- ZrCuSi2 (space group P4/nmm), (100) surface, 7.4 Å film: WC (remark: doubtful: it includes the strain energy of another functional's geometry) surface energy 2.23 J/m2
- thortveitite-type In2Ge2O7 (space group C2/m), (110) surface, 16.0 Å film: DFT-PBE surface energy 0.77 J/m2
- Al7GaP4As4 (space group Pmm2), neutral P vacancy (next to 3 Al and 1 Ga), 32-atom cell, from the pure elements: rSCAN (remark: doubtful: it includes the strain energy of another functional's geometry) defect formation energy 4.68 eV
- LuRu3C (space group Cmmm), under +2.4% of biaxial strain in the (110) plane (on the ordered crystal's own axes): DFT (r2SCAN) density of states within about 0.4 eV of the Fermi level 0.724 states/eV per atom
- Hf2Zr2C3N (space group R3m), neutral C-on-N antisite, 32-atom cell, from the pure elements: LAK (remark: doubtful: it includes the strain energy of another functional's geometry) defect formation energy 1.91 eV
- Sn2SSe3 (space group Pm), neutral Sn-on-Se antisite (site 2 of 3), 24-atom cell, from the pure elements: PBE+D3(BJ) defect formation energy 0.97 eV
- C1 Nb1 Ta1 (space group P3m1): DFT-PBEsol lattice constant a 3.102 Å, lattice constant c 4.934 Å, density 11.55 g/cm³, mean distance to the nearest neighbour 2.179 Å, shortest distance between two atoms 2.177 Å
- GaAlNAs (space group R3m), neutral N vacancy, 28-atom cell, from the pure elements: MACE-MPA-0 (machine-learned potential) defect formation energy 2.88 eV
- Bi1 K2 O6 Sb1 (space group P4/mmm): DFT-PBE (remark: doubtful) density of states within about 0.4 eV of the Fermi level 0.264 states/eV per atom
- Mg5CdPb6O12 (space group I4mm): r²SCAN+rVV10 mean electron mass 0.43 m_e
- Pt1 Se4 Ti1 (space group P-3m1), antimony incorporated on the titanium sublattice (Sb_Ti), 1/4 substitution: r²SCAN+rVV10 density of states within about 0.4 eV of the Fermi level 0.201 states/eV per atom
- C54 TiGe₂, (010)-oriented surface, 6.4 Å thick layer: DFT (r2SCAN) mean distance to the nearest neighbour 2.601 Å, distance between the film's outermost nuclei 5.459 Å, shortest distance between two atoms 2.538 Å
- Ge6 Si1 Sn5 (space group P3m1): MACE-MPA-0 (machine-learned potential) energy of formation 0.07 eV/atom
- Ba2 Bi1 Cl2 O4 Sb1 (space group Amm2), neutral chlorine monovacancy (V_Cl) (4-fold site), 30-site supercell: DFT-PBEsol net spin moment of the cell 1 μB, largest spin moment on one atom 0.047 μB
- C (space group R-3), (10-11)-oriented surface, 10.3-Å-thick slab passivated with hydrogen: HSE06@PBE ionization energy 4.59 eV
- Ta2CuAl (space group Pmmm), (110) surface, 7.0 Å film: PET-MAD-S 1.6 (machine-learned potential) surface energy 2.25 J/m2